reduced-density amorphous InGaZnO₄ (ρ = 4.75 g cm⁻³), Ga atom (bonded to 4 O at 1.82 to 1.88 Å) (the higher in coupling of 2 such), pristine structure from quench run 7; LAK on r2SCAN geometries (remark: such values missed their lab check; a learned potential made the glass); quadrupole coupling C_Q of ⁷¹Ga: 13.9 MHz